First-principles data

We ran DFT-r2SCAN on Mg3HfTiMnN6 in C2, monoclinic and found that its bulk modulus B0 is 209 GPa. We ran DFT-PBEsol on Ir3RhAl4 in I4/mmm, tetragonal and found that its bulk modulus B0 is 238 GPa. We ran PET-MAD-S 1.6 (machine-learned potential) on BeZnSn2As4 in I-4, tetragonal and found that its bulk modulus B0 is 61 GPa. We ran PET-OMAD-S (machine-learned potential) on Pb8Sn2Se6Te3S in Pm and found that its bulk modulus B0 is 47 GPa.